Calculated properties

LDA gives rhombohedral BaAu (R-3m, No. 166) a calculated band gap of 0.00 eV.
LAK gives cubic Sc4P3S (Pm-3m, No. 221) (remark: doubtful: it includes the strain energy of another functional's geometry) a ΔEf of -1.77 eV/atom.
PET-OMat-S (machine-learned potential) gives tetragonal RhPt2Sn (P4/mmm, No. 123) a ΔEf of -0.37 eV/atom.
GGA-PBEsol predicts that tetragonal Nb2Mo3 (I4/mmm, No. 139) has a compression modulus of 240 GPa.
GGA-PBEsol predicts that Ta5Pt (Cmmm) has an elastic Debye temperature θD of 273.6 K.
HSE predicts that tetragonal Ag2MnPbS4 (I-42m, No. 121) (remark: doubtful: it relaxed to a cell whose proportions differ from the given one's by over 8%; without LO-TO splitting) has a highest-frequency Γ mode without LO–TO splitting of 299 1/cm.
LDA gives trigonal BaRaPd2O6 (P3m1, No. 156) (remark: doubtful) an orientationally averaged effective hole mass (harmonic average) of 2.060 m0.
GGA-PBEsol predicts that orthorhombic TaTi2Ni6Al3 (Immm, No. 71) has a ΔEf of -0.58 eV/atom.
r²SCAN predicts that orthorhombic K2PdClBr3 (Amm2, No. 38) has an ε(0) of 5.1.
LDA gives tetragonal Ga2S2Se (I41md, No. 109) a volume of 23.7 A^3/atom.
r²SCAN gives ilmenite CdSnO3 (R-3, No. 148) (-0.75% uniaxial strain along [11-20]) an ε(0) of 11.5.
LDA predicts that orthorhombic SiTeS (Ima2, No. 46) (remark: doubtful: the cell and its end members may not have kept one structure) has a mixing enthalpy with respect to Ibam SiS2 and Ibam SiTe2 of 33.27 meV per atom.